DFT results

Formula  Space group  Theory  Heat of formation [eV atom⁻¹]
monoclinic EuCl₂·2H₂O  #15  r²SCAN+rVV10  -1.68